Simulation summary

Task: estimate the r2SCAN result for the Ba2SrB2O6 (1 0 0) surface (C2/m) (8.5 Å thick film).
Answer: ionization potential 4.07 eV

Task: estimate the HSE06+D3 result for Pt3TeS4Se (R3).
Answer: lattice constant a 6.306 Å, lattice constant c 15.52 Å, density 8.575 g/cm³, mean distance to the nearest neighbour 2.414 Å and mean spacing of the layers 5.173 Å

Task: estimate the vdW-DF-C09 result for the Cs2NiBr5 (1 0 0) surface (I4mm) (7.5 Å thick film) (remark: doubtful: it includes the strain energy of another functional's geometry).
Answer: surface energy 0.26 J/m²

Q: What does PBEsol give for RbGaSbH (P3m1)?
A: The elastic constant C13 is 13.39 GPa, the elastic constant C33 is 29.88 GPa, the elastic constant C44 is 15.51 GPa, the Poisson's ratio (Hill average) is 0.237, the longitudinal speed of sound in a polycrystal is 3.341 km/s and the transverse speed of sound in a polycrystal is 1.962 km/s.

Q: What does MS-B86bl give for La2AsSb (P4/mmm)?
A: The density of states within about 0.4 eV of the Fermi level is 0.161 states/eV per atom.

Task: estimate the r2SCAN result for a neutral Ni vacancy defect (next to 10 Co and 2 Ni) in Co13Ni3 (Amm2) (Ni-rich limit, 32-atom supercell).
Answer: defect formation energy 1.88 eV

Q: What does r2SCAN+D3(BJ) give for a 2D sheet of Sr2FeO3Br (P4/nmm) (1 monolayer)?
A: The density of states within about 0.2 eV of the Fermi level is 0.073 states/eV per atom, the spin polarisation near the Fermi level is -15.23 % and the largest spin moment on one atom is 3.991 μB.

Task: estimate the LDA result for RbCdInI4Br2 (C2) (remark: doubtful: it relaxed to a cell whose proportions differ from the given one's by over 8%).
Answer: energy of formation -1.34 eV per atom